## the gas-phase dissociative ionization e⁻ + SnCl4(PMe3) → SnCl3(PMe3) + Cl⁺ + 2 e⁻
r²SCAN-D4//ωB97X-D3(BJ) results
remark: not checked against measurements
thermochemical reaction threshold ΔE(0 K): 16.33 eV

## short-circuited Ag/o-Hf₀.₅Zr₀.₅O₂/Ag heterostructure (polar Pca2_1 phase, all layers (111)-oriented), 6 cation planes thick, ordered alloy, fcc Ag strained to fit the film, abrupt single-domain model, polarization counted from cubic fluorite
PBEsol with a finer k-mesh on r²SCAN+rVV10 geometries results
remark: the same calculation in HSE06 missed its lab check; the electrode is strained by up to 6.6%; an electrode reconstructed
electron Schottky barrier height with polarization pointing away from the interface: 1.47 eV
φ_Bn at the interface where P points from the film into the electrode: 0.83 eV
depth of the valence-band maximum below the electrode Fermi level (P away from the interface): 2.55 eV
E_F − E_V at the interface that the polarisation points towards: 3.19 eV

## otherwise clean Si(001)-2×1 with one P atom in the nearest like top site not bonded to the site, reaction SiH2Cl* → SiH2* + Cl* (decomposition of an adsorbed fragment; the group's Cl moves to a surface Si atom that is three or more bonds from its site, and its Si atom bonds to a surface Si atom that is two bonds from its site) at the two atoms of one dimer (Si-SiH2Cl and Si-Cl), 2.36 nm² cell
RPBE//r²SCAN+rVV10 results
remark: r2SCAN+rVV10 missed its lab check on barriers; a state with two lone dangling bonds may have a lower, spin-polarized form; its electronic state is in doubt
reverse barrier: 1.09 eV

## indium gallium zinc oxide (InGaZnO₄) (P2/m), complex of lithium replacing zinc and silicon replacing gallium, Ga and Zn ordered in rows, charge 0, C1 symmetry
HSE06 at r²SCAN's lattice results
average distance between the defect Si atom and 4 neighboring O atoms: 1.657 Å

## reaction Ta(N(CH3)2)2(NH)* → Ta(N(CH3)2)2* + NH* on N-terminated ε-TaN(10-11)
RPBE//rev-vdW-DF2 results
remark: the saddle has no imaginary mode on a rigid slab; the barrier may be too low, as DFT didn't follow the whole path
energy barrier for the surface reaction from the adsorbed initial state: 1.23 eV

## CH₃C(O)O* + O* -> CH₂C(O)O* + OH* on Mo (321)
rev-vdW-DF2 results
remark: not checked against measurements
Δ_rE for separately adsorbed species: 0.47 eV

## one V atom on free-standing monolayer 1T-HfS2 with one S vacancy in the upper face, where it lands from above
r²SCAN+rVV10 results
remark: this method missed its lab check
z coordinate relative to the sheet's mid-plane: 2.20 Å

## aqueous-phase complex formation step [SnCl(H₂O)₃]⁺ + Cl⁻ ⇄ [SnCl₂(H₂O)₂] + H₂O
ωB97M-V/SMD//B3LYP-D4 with 12 explicit outer waters results
remark: this method missed its lab check; the method's mean absolute error on like measurements is 1.8 log units
log10 of the stability constant at 25 °C: -1.7
standard Gibbs free energy of reaction at 25 °C: 10.0 kJ/mol

## the gas-phase dissociative ionization e⁻ + Ge(O)Me2 → GeMe2⁺ + O + 2 e⁻
r²SCAN-D4//ωB97X-D3(BJ) results
remark: not checked against measurements
thermochemical reaction threshold ΔE(0 K): 12.65 eV

## CrB-type HfAl
TASK results
remark: not checked against measurements
ballistic conductance per unit area across the (001) plane: 0.432 ×10¹⁵ S/m²
ballistic conductance per unit area across the (100) plane: 0.828 ×10¹⁵ S/m²
ballistic conductance per unit area across the (010) plane: 0.407 ×10¹⁵ S/m²
ballistic conductance per unit area across the (110) plane: 0.810 ×10¹⁵ S/m²
ballistic conductance per unit area across the (101) plane: 0.742 ×10¹⁵ S/m²
ballistic conductance per unit area across the (011) plane: 0.428 ×10¹⁵ S/m²

## gaseous SbMe⁺, doublet, cation of: methylantimony
ωB97X-D3(BJ) results
Sb Hirshfeld charge: 0.89 e
Hirshfeld charge of the methyl ligand: 0.11 e
Hirshfeld N_α − N_β for the Sb atom: 0.94
spin population on the CH₃ ligand from Hirshfeld analysis: 0.07

## Σ39 (752)[-111] symmetric tilt grain boundary in CsCl-type IrAl
PBEsol with spin–orbit coupling + Landauer transport results
remark: the same calculation in r2SCAN missed its lab check on pure metals' clean boundaries; may not be converged
AR: 10.6 fΩ m²
R̄: 76.6 %
Landauer conductance divided by cross-sectional area: 0.07225 ×10¹⁵ S/m²

## aqueous complex formation ([Sn(H₂O)₅]^2+ + C₃H₃N₂^- = [Sn(C₃H₄N₂)(OH)(H₂O)]^+ + 3 H₂O), ligand, in any protonation state: imidazole
LC-ωPBE-D3(BJ)/SMD//B3LYP-D4 with no outer waters results
remark: the same calculation in ωB97M-V/SMD missed its lab check; the method's mean absolute error on like measurements is 8.8 log units
log10 of the stability constant at 25 °C: 26.8

## perovskite compound SrTiO₃, (110) film clamped to the lattice of SrVO3, space group Imm2, pseudocubic axes a ≤ b, single domain at 0 K and fixed strain
r²SCAN+rVV10 with PBEsol's Born charges and ε∞ results
remark: this method missed its lab check; functionals disagree on whether it's polar; seems to include a switch that may be irreversible; the cell is polar, so this may be a frozen ferroelectric's response; omits the quantum motion that keeps real SrTiO3 non-polar
ΔD/(ε_0 ΔE) normal to the film between E = ±1 MV/cm: 248
out-of-plane induced polarization at 1 MV/cm (stiffer sense): 16.72 μC/cm2
capacitive energy density at 1 MV/cm (E ⊥ film plane, stiffer bias direction): 5.67 J/cm³

## gas-phase reaction Al(CH3CH(CH2)CH3)Br2 → Al(CH3CH(CH2)CH3)Br + Br
a collision-limit estimate on CCSD(T)//PBE0-D3(BJ) with Lindemann falloff results
remark: not checked against measurements
log10(k_max / s⁻¹) at 300 °C in 100 Pa N₂, with k_max an upper bound on the rate constant: -22.0

## CHCH(CH)O* + O* -> CHCH(C)O* + OH* on Ir (211)
RPBE//rev-vdW-DF2 results
remark: not checked against measurements
Δ_rE for separately adsorbed species: 0.15 eV